| Compound | Space group | System | Method | Remark | Result |
|---|---|---|---|---|---|
| Y2Pt4InSn3 | P-4m2 | 119Sn Mössbauer spectrum | DFT (r2SCAN) | - | average isomer shift relative to CaSnO₃ or SnO₂ 1.47 mm/s |
| cubic Ag₄MgLa | F4̄3m | - | DFT (r2SCAN) | - | stiffness coefficient c11 106 GPa; stiffness coefficient c12 61.8 GPa; stiffness coefficient c44 34.4 GPa |
| rhombohedral NpPa₃Li₄Se₈ | R3̄m | - | DFT (r2SCAN) | - | DOS at EF 0.22 per eV per atom |
| AgPuF6 | R-3 | - | r2SCAN+U | - | first-neighbor distance r(Pu–F) 2.08 Å; first-neighbor distance r(Ag–F) 2.35 Å |
| hexagonal InRuLa₃ | P6₃/mmc | - | DFT (r2SCAN) | metallic, and in good metals electrons carry most of the heat | Pugh's ratio B/G 1.66; longitudinal speed of sound 3.32 km/s; transverse elastic wave velocity vt 1.92 km/s; average sound velocity 2.13 km/s; Debye temperature 204 K; minimum phonon thermal conductivity 0.41 W/(m·K) |
| monoclinic VCrSrO₅ | C2/c | - | hybrid DFT (HSE06) | - | largest absolute integrated magnetization in any Cr atomic sphere 2.31 μB |
| tetragonal IrNi₃La₂Ge₄ | P4mm | - | DFT (r2SCAN) | - | reflectance at 450 nm 37 %; reflectance at 550 nm 49 %; reflectance at 633 nm 53 %; reflectance at 650 nm 53 % |
| monoclinic Np₂Tl₃NaS₆ | C2/m | - | r2SCAN+rVV10 | - | average Bader volume of Na 9.3 Å^3; average Bader volume of Tl 29.6 Å^3; average Bader volume of Np 19.4 Å^3; average Bader volume of S 29.3 Å^3 |
| Ta3GeB | Cmcm | - | DFT (r2SCAN) | - | first-neighbor distance r(Ta–B) 2.19 Å; first-neighbor distance r(Ta–Ge) 2.63 Å |
| orthorhombic Sn₂BF₇ | Pnma | - | r2SCAN+rVV10 shifted to the HSE06 gap | - | optical absorption edge at 1 μm⁻¹ (direct transitions only) 5.44 eV; computed optical absorption onset relative to Eg 0.03 eV; optical absorption edge at 10 μm⁻¹ (direct transitions only) 5.69 eV; 589 nm absorption coefficient due to k-conserving transitions 0.00 per μm; limiting efficiency of a 0.5-micrometre-thick solar cell based on the direct absorption spectrum 0.0 % |
| monoclinic Pd₄Ba₃Sb₄ | C2/m | Sb-121 Mossbauer data | r2SCAN+rVV10 | - | average Mössbauer isomer shift (IS) referenced to InSb 1.00 mm/s |
| monoclinic Sc₃LaS₆ | P2₁/m | - | DFT (r2SCAN) | - | ΔE(VB1–VB2) 0.37 eV |